Computed values

1. YPS4 in C2/m: DFT-HSE06 theoretical band gap E_g 2.6 eV
2. monoclinic KAgHgSe2 in C2/m: DFT-HSE06 theoretical band gap E_g 0.9 eV
3. trigonal NaFeCrF6 in P321: r2SCAN+U theoretical band gap E_g 2.4 eV
4. tetragonal VRh4Al5 in P4/mmm: DFT-r2SCAN theoretical band gap E_g 0.0 eV
5. HfVSi2O7 in C2: DFT-HSE06 theoretical band gap E_g 3.5 eV
6. monoclinic Tl2MoF5 in C2/c: DFT-HSE06 theoretical band gap E_g 3.0 eV
7. orthorhombic Sr3Mg4In4 in Immm: DFT-r2SCAN theoretical band gap E_g 0.0 eV
8. monoclinic CeMoBO6 in P21/c: DFT-HSE06 theoretical band gap E_g 3.0 eV